Within r2SCAN+D3(BJ), RuN3O3I (P63mc, No. 186) (in the unit cell of RuN3O3Br) (remark: doubtful) is found to have a hole mass (harmonic mean over directions) of 2.715 m_e. Within DFT-PBEsol, CoIn2TiO6 (R3) (+2.25% biaxial strain in the (0001) plane, other dimensions held) (remark: doubtful: the gap is so narrow that the bands may be inverted) is found to have a hole mass (harmonic mean over directions) of 4.591 m_e. AgCdF3 (Pm-3m, No. 221) was studied in DFT (LDA) (remark: doubtful), where its hole mass (harmonic mean over directions) equals 0.874 m_e. SbS2 (C2/m, No. 12) (-3% (001) biaxial strain) was studied in rev-vdW-DF2, where its hole mass (harmonic mean over directions) equals 0.357 m_e, its energy relative to the unstrained cell equals 13.18 meV/atom and its mean in-plane stress, positive in tension equals -2.941 GPa. BaZrTi2O7 (C2, No. 5) was studied in DFT-r2SCAN (remark: doubtful), where its hole mass (harmonic mean over directions) equals 2.987 m_e. SnGe3O8 (C2/m) was studied in DFT-r2SCAN, where its hole mass (harmonic mean over directions) equals 1.353 m_e. Within DFT-PBEsol, ordered Sr2PCl0.5I0.5 (R-3m, No. 166) is found to have a hole mass (harmonic mean over directions) of 0.688 m_e. Na6AsPS8 (Pm, No. 6) was studied in SG4 (remark: doubtful), where its hole mass (harmonic mean over directions) equals 4.784 m_e. Within vdW-DF, GeH3Cl (Cmc21, No. 36) (in the unit cell of SiH3Cl) (remark: doubtful) is found to have a hole mass (harmonic mean over directions) of 1.633 m_e. ordered W0.75Mo0.25S2 (Imm2, No. 44) (at a pressure of 8 GPa) was studied in optB86b-vdW, where its hole mass (harmonic mean over directions) equals 0.538 m_e. Within DFT-PBEsol, MgCdZnSe3 (P63mc, No. 186) is found to have a hole mass (harmonic mean over directions) of 0.314 m_e and a median energy of the optical transitions of 5.140 eV. Within DFT-PBEsol, KLaZrSnO6 (I-4, No. 82) (-1% (110) biaxial strain) (remark: doubtful) is found to have a hole mass (harmonic mean over directions) of 1.662 m_e. Within BEEF-vdW, C8H2Cl4O4 (C2/m) is found to have a hole mass (harmonic mean over directions) of 3.909 m_e. CH8N4O4Te (P-1, No. 2) (+2% (100) biaxial strain) was studied in r2SCAN+rVV10, where its hole mass (harmonic mean over directions) equals 2.603 m_e, its energy relative to the unstrained cell equals 0.332 meV/atom and its mean in-plane stress, positive in tension equals 0.204 GPa. ordered Hf0.5Zr0.5Se0.5S2.5 (Pm, No. 6) was studied in r2SCAN+rVV10, where its hole mass (harmonic mean over directions) equals 0.669 m_e. Within DFT-PBEsol, Cs2K4I5Br (Amm2, No. 38) is found to have a hole mass (harmonic mean over directions) of 1.046 m_e. ordered K0.5Na0.5SrCl3 (R3, No. 146) (-2.4% (10-10) biaxial strain) was studied in DFT-PBEsol, where its hole mass (harmonic mean over directions) equals 1.434 m_e, its energy relative to the unstrained cell equals 3.228 meV/atom and its mean in-plane stress, positive in tension equals -0.626 GPa. Sc6UO12 (R-3, No. 148) was studied in N12 (remark: doubtful), where its hole mass (harmonic mean over directions) equals 2.323 m_e. W2MoSe4Te2 (P3m1, No. 156) was studied in SCAN, where its hole mass (harmonic mean over directions) equals 0.690 m_e. Within DFT (LDA), SrGe2I6 (C2/m, No. 12) (+1% (001) biaxial strain) (remark: doubtful) is found to have a hole mass (harmonic mean over directions) of 0.733 m_e. H4Hg2N2BrCl (Pmm2, No. 25) (-2.4% (001) biaxial strain) was studied in DFT-PBEsol, where its hole mass (harmonic mean over directions) equals 0.756 m_e, its energy relative to the unstrained cell equals 3.026 meV/atom and its mean in-plane stress, positive in tension equals -1.207 GPa. Within r2SCAN+D3(BJ), Hf2Sn3S4Se6 (P3m1, No. 156) is found to have a hole mass (harmonic mean over directions) of 0.299 m_e. Sr3MoO6 (P21/c) was studied in DFT-PBEsol (remark: doubtful), where its hole mass (harmonic mean over directions) equals 4.082 m_e. Within DFT-PBEsol, ordered Mg0.25Hg0.5Zn0.25Te (Pmm2, No. 25) (under uniaxial strain of -2% in the [001] direction) is found to have a hole mass (harmonic mean over directions) of 0.089 m_e, an energy relative to the unstrained cell of 1.002 meV/atom and a uniaxial stress, positive in tension of -0.476 GPa.